spinel LiTi2O4 in Fd-3m / revPBE+D3 (remark: the same as without the splitting, since it is a metal in revPBE+D3) / highest phonon at Γ with LO-TO splitting 635 cm⁻¹